TaFeB (P-62m): calculated and measured properties

Lattice constant c. Calculations give 3.176 Å with PBEsol. Measurements give 3.195 Å (ZrNiAl type, X-ray diffraction).

Lattice constant a. Calculations give 5.906 Å with PBEsol. Measurements give 5.984 Å (ZrNiAl type, X-ray diffraction).